Computed values

KLaSe2 (space group R-3m) | an optimally tuned hybrid (PBE-based) | tuned percentage of short-range HF exchange: 36.6 % | quadratic spread of the Wannier function used to tune the functional: 2.65 Å²
K2Co2O5 (space group C2/m) | r²SCAN+rVV10 | atomic volume: 15.9 A^3/atom
SrVHO2 (space group P4/mmm), double counting: following, kelvin: 600 | PBEsol+DMFT at 600 K, paramagnetic | calculated paramagnetic-phase band gap from dynamical mean-field theory: 0.0 eV | effective mass enhancement from dynamical mean-field theory: 5.4 | DMFT Sommerfeld coefficient per mole of formula units: 29.3 mJ/(mol K²) | maximum persistent local magnetic moment along one axis in the paramagnetic state (DMFT): 1.8 μ_B | maximum DMFT instantaneous local moment √⟨m_z²⟩: 2.19 μ_B
KMnRhS3 (space group R3m) | DFT-r2SCAN | max. atomic moment: 4.03 μ_B | μ_0M_s: 0.00 T | ferromagnetic stabilization energy relative to the lowest competing magnetic order: -160.7 meV per magnetic atom
CdBrCl (space group P6_3mc) | r²SCAN+rVV10 | formation energy: -1.23 eV atom⁻¹
Na2Pb2Se3 (space group C2/c) | r²SCAN+rVV10 | ρ_calc: 5.57 g/cm3 | cohesive energy per atom: 3.23 eV atom⁻¹
LiFe3O5 (space group P2_1) | DFT-r2SCAN | formation energy: -1.73 eV atom⁻¹
Re6SiB2 (space group Pbcn) | DFT-r2SCAN | net magnetic moment μ: 0.00 μ_B/atom
CaEuAlO4 (space group I4mm) | DFT-r2SCAN | ρ_calc: 5.84 g/cm3 | energy relative to competing phases: 19 meV per atom | cohesive energy per atom: 6.00 eV atom⁻¹
Li5CuS3 (space group Imm2) | DFT-r2SCAN | atomic volume: 14.9 A^3/atom
ScIrAs (space group Pnma) | DFT-r2SCAN | net magnetic moment μ: 0.00 μ_B/atom
KLuTi2O6 (space group R3) | r²SCAN+U | atomic volume: 12.4 A^3/atom
CoBe4Si (space group F-43m) | DFT-PBE | formation energy: -0.20 eV atom⁻¹
KGdPd4 (space group F-43m) | DFT-r2SCAN | formation energy: -0.45 eV atom⁻¹
Li5Mn2AgP4 (space group I-4) | DFT-r2SCAN | formation energy: -0.61 eV atom⁻¹
FeCrO3 (space group Pnma) | r²SCAN+rVV10 | ρ_calc: 4.91 g/cm3 | energy relative to competing phases: 35 meV per atom | cohesive energy per atom: 5.52 eV atom⁻¹; vs expt.: FeCrO3 (R-3c): density 5 g/cm³